{"compound": "bilayer of GaSe-type GaInSe2 (Se-In-Ga-Se from the bottom) on GaSe-type GaInSe2 (Se-Ga-In-Se from the bottom) with its upper layer shifted 1/6 of the cell's long diagonal from AbbA AccA stacking", "system": "sites lettered from the bottom, anions in capitals, AbbA BaaB is at 1/3", "method": "r²SCAN+rVV10", "remark": "not checked against measurements", "energy relative to AbbA BaaB stacking [meV per unit cell]": 44.85, "interlayer spacing between the facing atomic planes [Å]": 3.569}
{"compound": "antiparallel-oriented AlS bilayer (GaSe-type), AbbA-CbbC", "system": "sites lettered from the bottom, anions in capitals", "method": "DFT (LDA)", "remark": "not checked against measurements", "energy relative to AbbA BaaB stacking [meV per unit cell]": 5.11, "interlayer spacing between the facing atomic planes [Å]": 3.089, "interlayer shear mode of rigid layers [cm-1]": 18.9, "interlayer breathing mode of rigid layers [cm-1]": 36.5}
{"compound": "antiparallel bilayer of GaSe-type InS in AbbA AccA stacking", "system": "sites lettered from the bottom, anions in capitals", "method": "HSE06-D3(BJ) on r²SCAN+rVV10 geometries", "remark": "not checked against measurements; sensitive to the layer spacing, which this method didn't relax", "energy relative to AbbA BaaB stacking [meV per unit cell]": 121.79}
{"compound": "a bilayer of GaSe-type GaInTe2 (Te-Ga-In-Te from the bottom) with its upper layer shifted 5/6 of the cell's long diagonal from AbbA AccA stacking", "system": "sites lettered from the bottom, anions in capitals, AbbA BaaB is at 1/3", "method": "r²SCAN+rVV10", "remark": "not checked against measurements", "energy relative to AbbA BaaB stacking [meV per unit cell]": 57.84, "interlayer spacing between the facing atomic planes [Å]": 3.935, "electrostatic potential step (vacuum above minus below) [mV]": -219.5}